DFT results

rMS-RPBEl predicts that In_Au^{×} (next to 4 Ag and 4 In) in trigonal Ag2Au3In4 (#156) (supercell size: 36 atoms, reference: pure elements) (remark: doubtful: it includes the strain energy of another functional's geometry) has a formation energy E_f of 0.45 eV.